Calculated properties

N* on Ir(111) with 7.8 pre-adsorbed CH* per nm², 1.03 nm² cell
functional: rev-vdW-DF2
d_min(N–Ir), adsorbate N to surface Ir: 1.94 Å